DFT results

compound, symmetry, system, theory, result
CdGa4As4Se, "R3m, No. 160", point defect In_Cd, r2SCAN with HSE06 band edges, transition level above valence band (+1/0) 1.11 eV; transition level below conduction band (+1/0) 0.00 eV
CaNi5Si2, "Immm, No. 71", "(011) surface, terminated by a half layer of Ca over Ni", r2SCAN, tensile surface stress averaged over directions 1.5 N/m
TiTe, P63/mmc, "(10-11) surface, ending in half a plane of Ti over Te", r2SCAN, tensile surface stress averaged over directions 0.2 N/m
Ta2FeB2, "P4/mbm, No. 127", "(110) surface, terminated by a half layer of B over Ta2B2", r2SCAN, work function 4.80 eV
β-dizirconium oxide phosphate, -, "(100) surface, terminated by 2 O over Zr2O5P2, from the bulk band edges", HSE06, electron affinity 2.96 eV
LaAu, "Pnma, No. 62", "(100) surface, terminated by Au over La", r2SCAN, outer atoms move out from slab middle (Au) -0.30 Å
(O2)PdF5, "P1, No. 1", "(013) surface, terminated by F (out of (O2)PdF5) over O2PdF4 (out of (O2)PdF5) and (O2)PdF5", r2SCAN+rVV10, work function 8.85 eV
Cs2P3, "Fmmm, No. 69", "(110) surface, terminated by Cs over 2 P, from the bulk band edges", HSE06, ionization energy 2.88 eV